GGA-PBEsol run on (100)-oriented Ge2MnPt7 surface (I4/mmm), film thickness 5.9 Å finished: DOS within ~0.2 eV of EF = 0.625 states/eV per atom, DOS spin polarization near EF = 20.12 %, largest local spin magnetic moment μ_spin = 3.954 μ_B
MS0 run on ZrCoGe (P4/nmm) finished: DOS within ~0.2 eV of EF = 0.698 states/eV per atom
HSE06 hybrid DFT run on (110)-oriented Ag5Zr surface (P4/mmm), film thickness 6.2 Å finished: DOS within ~0.2 eV of EF = 0.383 states/eV per atom
r2SCAN meta-GGA run on (110)-oriented CoCuTi2 surface (Fm-3m), film thickness 8.4 Å finished: DOS within ~0.2 eV of EF = 0.878 states/eV per atom
GGA-PBEsol run on PtV8 (I4/mmm) finished: DOS within ~0.2 eV of EF = 0.996 states/eV per atom, Hill shear modulus = 70.66 GPa, VRH-averaged elastic modulus E = 191.1 GPa, C11 = 342.7 GPa, C12 = 152.1 GPa, C13 = 164.0 GPa
HSE12s run on (100)-oriented Ir4NiRu4 surface (I4/mmm), film thickness 8.0 Å finished: DOS within ~0.2 eV of EF = 0.845 states/eV per atom
DFT-LDA run on CrRu3 (P6_3/mmc) finished: DOS within ~0.2 eV of EF = 1.050 states/eV per atom
r2SCAN meta-GGA run on (010)-oriented CaO4Y surface (Cm), film thickness 3.7 Å finished: DOS within ~0.2 eV of EF = 1.184 states/eV per atom
GGA-PBEsol run on LaRu2Si2N (I4/mmm), (100) surface, 6.1 Å film finished: DOS within ~0.2 eV of EF = 0.501 states/eV per atom
MVS run on BaAu3Bi3 (P63/m), (0001) surface, 12.0 Å film finished: DOS within ~0.2 eV of EF = 0.256 states/eV per atom
GGA-PBEsol run on (100)-oriented Cu4Ni4Pt surface (I4/mmm), film thickness 3.8 Å finished: DOS within ~0.2 eV of EF = 0.966 states/eV per atom, largest local spin magnetic moment μ_spin = 0.732 μ_B
HSE06 hybrid DFT run on (10-11)-oriented Pt3Ti2Zn2 surface (R-3m), film thickness 11.2 Å finished: DOS within ~0.2 eV of EF = 0.403 states/eV per atom
HSE06 hybrid DFT run on (100)-oriented Al5CuNi2Ti2 surface (P4/mbm), film thickness 13.0 Å finished: DOS within ~0.2 eV of EF = 0.326 states/eV per atom
GGA-PBEsol run on (110)-oriented RuZnZr2 surface (P4/mmm), film thickness 9.2 Å finished: DOS within ~0.2 eV of EF = 0.647 states/eV per atom
GGA-PBEsol run on (110)-oriented L21 AlAu2Sc surface, film thickness 11.5 Å finished: DOS within ~0.2 eV of EF = 0.499 states/eV per atom
SCAN+rVV10 run on (110)-oriented AuLaYZn surface (P4mm), film thickness 5.1 Å (remark: doubtful) finished: DOS within ~0.2 eV of EF = 0.978 states/eV per atom
MS-PBEl run on Y2AgSe (Cmcm), (001) surface, 8.3 Å film finished: DOS within ~0.2 eV of EF = 0.685 states/eV per atom
HSE06 hybrid DFT run on (100)-oriented InIr2Zr surface (I4/mmm), film thickness 4.3 Å (remark: doubtful) finished: DOS within ~0.2 eV of EF = 0.502 states/eV per atom
DFT-LDA run on Co2NiW, film with its surfaces parallel to the (100) planes, t_film ≈ 9 Å, surface ∥ parent {110}_tet, Ir replacing the outermost Co finished: DOS within ~0.2 eV of EF = 0.984 states/eV per atom
vdW-DF2 run on (110)-oriented Nb5Ru surface (P4/mmm), film thickness 9.1 Å finished: DOS within ~0.2 eV of EF = 1.156 states/eV per atom
HSEsol run on (11-20)-oriented CMoV surface (P3m1), film thickness 5.9 Å finished: DOS within ~0.2 eV of EF = 0.460 states/eV per atom
r2SCAN+D3(BJ) run on (110)-oriented Hf5Zn surface (P4/mmm), film thickness 8.9 Å finished: DOS within ~0.2 eV of EF = 1.246 states/eV per atom
LDA (VWN) run on Al4MoRu (Cmmm) finished: DOS within ~0.2 eV of EF = 0.904 states/eV per atom
TM run on LaZrSi (P4/nmm) finished: DOS within ~0.2 eV of EF = 1.284 states/eV per atom
DFT-LDA run on WIr2Ga (P4/mmm), (110) surface, 8.0 Å film finished: DOS within ~0.2 eV of EF = 0.702 states/eV per atom
HSE06 hybrid DFT run on (101)-oriented TaV2W3 surface (P4/mmm), film thickness 11.8 Å finished: DOS within ~0.2 eV of EF = 0.575 states/eV per atom
GGA-PBEsol run on (010)-oriented B2Ir3 surface (Fdd2), film thickness 6.0 Å finished: DOS within ~0.2 eV of EF = 0.848 states/eV per atom
DFT-LDA run on HfZr4Ag (P4/mmm) finished: DOS within ~0.2 eV of EF = 1.142 states/eV per atom
HSE06 hybrid DFT run on (100)-oriented Ag5Sn surface (Cmmm), film thickness 4.2 Å finished: DOS within ~0.2 eV of EF = 0.253 states/eV per atom
HSE06 hybrid DFT run on (110)-oriented InY8Zn2 surface (C2/m), film thickness 14.4 Å finished: DOS within ~0.2 eV of EF = 0.784 states/eV per atom
r2SCAN meta-GGA run on (110)-oriented CoNi4Pt5 surface (P4/mmm), film thickness 5.7 Å finished: DOS within ~0.2 eV of EF = 0.928 states/eV per atom, DOS spin polarization near EF = -66.57 %, largest local spin magnetic moment μ_spin = 2.295 μ_B
r2SCAN meta-GGA run on (110)-oriented FeRuScTa surface (F-43m), film thickness 4.4 Å finished: DOS within ~0.2 eV of EF = 1.130 states/eV per atom